Computed values

Compound, Case, Functional, Remark, "ε(+2/0) − E_VBM, a-In3GaZn2O8 [eV]"
O vacancy with 2 La substituting for 2 neighboring Hf near the a-HfO2/a-In3GaZn2O8 interface, 0.1 Å into the amorphous HfO2 from interface 1, HISS, one site in one model; the same calculation in HSE06 missed its lab check, 1.44